{"formula": "GeSSb2Te3", "sg": "R3m", "xc": "r2SCAN+rVV10", "average volume per atom [Å3/atom]": 29.2}